Computed values

Q: What does DFT (r2SCAN) give for the recoil ejection of H from the surface of clean Mo(110) surface after addition of 7.2 H/nm² (H recoil perpendicular to and away from the surface, outermost site, 3 H–Mo surface bonds, cell area 0.84 nm², 0 K)?
A: The mean length of its H-Mo bonds to the surface (before the kick) is 2.00 Å, the Bader charge of the kicked H (before the kick) is -0.43 e and the mean Bader charge of the Mo bonded to it (before the kick) is 0.21 e.